Simulation summary

polar orthorhombic (Pca21) ZrO2 with Mg on 3.12% of the cation sites and compensating vacancies on 1.56% of the O sites, (111) film at +3% biaxial strain, one quasi-random Zr31MgO63 cell, uniform polarization reversal with oxygen crossing the cation planes, through Pbcm | r2SCAN meta-GGA (remark: not checked against measurements; the polar phase is strongly distorted) | transition-state energy for polarization switching, relative to the initial polar state 160.2 meV per formula unit | ΔE between final and initial polarization states, E_final − E_initial, with dopants kept on their original sites -5.1 meV per formula unit | P_s along c (ΔP/2) 78.0 μC/cm2
a-SiO2 after densification, one H2O molecule, at one cell's lowest site, centred 1.6 Å from the nearest atom of the undisturbed glass, closest contact H to O 1.64 Å | rev-vdW-DF2 on r2SCAN+rVV10 geometries (remark: not checked against measurements; the glass is a bond-switching model) | insertion energy (from the gas phase, negative when bound) -0.55 eV
Pd_2 on clean GaN(10-10), lowest form found, unreacted with the surface | DFT (PBEsol) (remark: the same calculation in r2SCAN+rVV10 missed its lab check) | cluster binding energy per atom vs. separated adatoms on the surface (positive = bound) 0.21 eV | detachment energy of one atom to an isolated adatom 0.42 eV | formation energy per atom with respect to bulk metal 1.35 eV | average energy per atom needed to remove all atoms of the cluster from the surface to vacuum as free atoms 3.09 eV
cubic Ge (germanium) (Fd-3m, cubic), Ge-site Al impurity at the 30-degree Shockley partial dislocation, Burgers vector 1/6⟨112⟩, line along ⟨110⟩, glide plane (111), core structure: glide set, with its core atoms paired along the line, one defect per 16.1 Å of line | dielectric-dependent r2SCAN hybrid on r2SCAN geometries (remark: the same calculation in r2SCAN missed its lab check in Si; an electronic state is unsure) | dislocation binding energy of the defect with charge -1, positive if attractive 0.23 eV
NiSi (Pnma), B migration by the interstitial mechanism | r2SCAN meta-GGA (remark: not checked against measurements; a lower path may have been missed) | [100] migration barrier ΔE_mig without zero-point vibrational energy (ZPVE) 0.95 eV | E_m along [100] (with ZPE) 0.95 eV
the gas-phase ion-pair formation e⁻ + ZnCl(NMe2) → ZnCl⁻ + NMe2⁺ + e⁻ | PBE0-D3(BJ)//ωB97X-D3(BJ) (remark: not checked against measurements; a ground state's spin is unsure; the ion is taken intact, though it has a lower isomer) | 0 K thermochemical threshold energy 9.30 eV
Al3Ti (I4/mmm), interstitial H, D022 structure | PBEsol + defect scattering theory (remark: not checked against measurements) | average residual resistivity per at.% over crystal directions, dilute limit 1.22 μΩ cm per at.%
hexagonal In1 Lu1 Pd1 (P-62m, hexagonal) | HSE06 hybrid DFT (remark: not checked against measurements) | Sharvin conductance per unit area through the (0001) plane 0.618 ×10¹⁵ S/m² | Sharvin conductance per unit area through the (10-10) plane 0.334 ×10¹⁵ S/m² | Sharvin conductance per unit area through the (11-20) plane 0.343 ×10¹⁵ S/m² | Sharvin conductance per unit area through the (10-11) plane 0.603 ×10¹⁵ S/m² | average Sharvin conductance per unit area over all plane orientations 0.479 ×10¹⁵ S/m²